| Compound | Symmetry | System | Functional | Remark | Result |
|---|---|---|---|---|---|
| InGaZnO4 | P2/m, no. 10 | Zn(i), Ga and Zn ordered in rows, charge +2, on the In site with 6 O at 2.17 to 2.23 Å, atom: In with 4 O at 2.05 to 2.12 Å, 3 Zn at 2.47 to 2.95 Å and 1 Ga at 2.95 Å, part of the defect | PBEsol ΔSCF on r2SCAN geometries | such values missed their lab check, which had only other elements; metastable, as the same atoms form a lower defect | In 3d core-level binding energy shift relative to the average over In sites in the perfect crystal 1.17 eV |
| amorphous phase of In-Ga-Zn-O with 2:2:1 cation stoichiometry | - | In atom (neighbours O at 2.10, 2.11, 2.15, 2.16, 2.29 and 2.41 Å; nearest metal In at 3.15 Å), defect-free, melt-quenched sample 8 | r2SCAN ΔSCF | not checked against measurements; a learned potential made the glass | In 3d XPS binding energy shift vs. the mean over In atoms in the defect-free film -0.20 eV |
| amorphous form of In2O3 | - | In atom (neighbours O at 2.11, 2.13, 2.16 and 2.22 Å; H at 1.83 Å; nearest metal In at 3.19 Å; 1.83 Å from the defect) at interstitial H (charge -1; as H on metal; nearest metals In at 1.8 Å, In at 2.2 Å, In at 2.8 Å, In at 3.4 Å and In at 3.5 Å) | LAK ΔSCF on r2SCAN geometries | not checked against measurements; a learned potential made the glass; usually not the lowest form at this charge; without the cell's charged background, about 0.2 eV higher per unit of positive charge | In 3d XPS binding energy shift vs. the mean over In atoms in the defect-free film -0.07 eV |
| amorphous phase of In-Ga-Zn-O with 2:1:1 cation stoichiometry | - | In atom (neighbours O at 2.13, 2.20, 2.22, 2.33 and 2.34 Å; H at 1.75 Å; nearest metal Zn at 3.03 Å; 1.75 Å from the defect) at interstitial H (charge -1; as H on metal; nearest metals In at 1.8 Å, Ga at 2.6 Å, Zn at 2.7 Å, Zn at 2.7 Å and In at 2.7 Å) | r2SCAN ΔSCF | not checked against measurements; a learned potential made the glass; usually not the lowest form at this charge; includes a lasting rearrangement of the glass; without the cell's charged background, about 0.2 eV higher per unit of positive charge | In 3d XPS binding energy shift vs. the mean over In atoms in the defect-free film -0.28 eV |
| a-HfO2-coated a-InGa3Zn2O8 | - | In atom (bonded to 5 O at 2.04 to 2.27 Å; 2.3 Å from the defect's centre; 3.4 Å into the amorphous InGa3Zn2O8 from the interface) at an O vacancy (charge +2; 4.1 Å into the amorphous InGa3Zn2O8 from the interface) in a stack | r2SCAN ΔSCF on HSE06 geometries | atoms' shifts narrowly missed their lab check; one small model of the interface; includes a wider rearrangement of the stack; atoms move off their sites | indium 3d binding energy minus its average over the interior of the amorphous InGa3Zn2O8 lacking the defect 0.89 eV |
| amorphous phase of In-Ga-Zn-O with 4:1:1 cation stoichiometry | - | In atom (neighbours O at 2.10, 2.11, 2.13, 2.16 and 2.19 Å; nearest metal Zn at 3.06 Å; 2.42 Å from the defect) at an O vacancy (charge +2; the missing O was bonded to 3 In and 1 Zn; nearest metals In at 2.4 Å, In at 2.6 Å, Zn at 2.6 Å, In at 2.7 Å and In at 3.3 Å) | r2SCAN ΔSCF | not checked against measurements; a learned potential made the glass; without the cell's charged background, about 0.2 eV higher per unit of positive charge | In 3d XPS binding energy shift vs. the mean over In atoms in the defect-free film 0.62 eV |
| amorphous phase of In-Ga-Zn-O with 3:1:2 cation stoichiometry | - | In atom (with a share of the trapped electrons; neighbours O at 2.10, 2.13 and 2.27 Å; nearest metal In at 2.98 Å; 2.0 Å from the defect) at an O vacancy holding one H (charge -1; as H on metal; the missing O was bonded to 4 In; nearest metals In at 1.9 Å, In at 2.0 Å, In at 2.3 Å, In at 2.3 Å and Ga at 3.5 Å) | HSE06 ΔSCF on r2SCAN geometries | not checked against measurements; a learned potential made the glass; metals trap two of the electrons, and in HSE06 such forms are almost never as stable as charge +1; without the cell's charged background, about 0.2 eV higher per unit of positive charge | In 3d XPS binding energy shift vs. the mean over In atoms in the defect-free film -0.20 eV |
| amorphous phase of In-Ga-Zn-O with 1:1:2 cation stoichiometry | - | In atom (with a share of the trapped electrons; neighbours O at 2.14, 2.14 and 2.29 Å; nearest metal Zn at 2.63 Å; 3.89 Å from the defect) at interstitial H (charge -1; as a hydroxyl; nearest metals Zn at 2.3 Å, Zn at 2.4 Å, In at 2.5 Å, Zn at 2.8 Å and Zn at 3.1 Å) | r2SCAN ΔSCF | not checked against measurements; a learned potential made the glass; metals trap two of the electrons, and in HSE06 such forms are almost never as stable as charge +1; without the cell's charged background, about 0.2 eV higher per unit of positive charge | In 3d XPS binding energy shift vs. the mean over In atoms in the defect-free film -0.25 eV |